Formula  Space group  Method  Result
Pb2NiF6  P-3m1  r2SCAN+U+rVV10  total magnetic moment per atom 0.00 Bohr magnetons per atom
RhPd$_2$As$_6$(100) surface  P2$_1$/c  RPBE  RPBE adsorption energy of H -0.01 eV
Sr$_{23}$BeZr$_4$O$_{32}$  Cm  PBE0  enthalpy of formation -2.97 eV atom⁻¹
CsCl-type TiRu(111) surface  -  r2SCAN  work function 3.83 eV